Crystal, Case, Functional, Remark, Binding energy (positive if bound) relative to 2 separate atoms of interstitial F 3.4 Å into the monoclinic HfO2 (Fermi level at mid-gap of monoclinic HfO2) [eV], Binding energy (positive if bound) relative to 2 separate atoms of interstitial F 3.4 Å into the monoclinic HfO2 (Fermi level at the CBM of monoclinic HfO2) [eV]
an O vacancy with added 2 F near the interface of monoclinic HfO2(001) on amorphous SiO2, 0.7 Å into the monoclinic HfO2 from interface 1, DFT-r2SCAN, one site in one model; not checked against measurements, 4.66, 2.42